| crystal | system | theory | result |
|---|---|---|---|
| intermediate in the gas-phase oxidative addition of GeH₄ to RhCl₃ to give RhH(GeH₃)Cl₃ | S = 0, new bonds formed and old bonds not yet broken | ωB97X-D3(BJ) | scissile Ge–H bond distance 1.63 Å; Ge-H Mayer bond order (bond broken by the reaction) 0.52; r_Rh–Ge (bond formed during the reaction) 2.86 Å; Mayer bond order (MBO) of the Rh–Ge bond created during the reaction 0.27; r_Rh–H (bond formed during the reaction) 1.71 Å; Mayer bond order (MBO) of the Rh–H bond created during the reaction 0.41 |
| transition state in the aqueous cleavage of the Ge-H bond of GeH3-H by water (helped by H3PO4) | 3 further explicit waters, etchant at 1 mol/L, direct path with no adduct; at this point: Ge-O forms, Ge-H breaks and 2 H transfers | B3LYP-D4/C-PCM | interatomic distance r(Ge-H) for the bond to the departing group 1.841 Å; imaginary frequency (absolute value) 478 cm⁻¹; forming Ge–O bond distance 2.217 Å; angle of the bond being formed to the leaving-group bond 174 deg |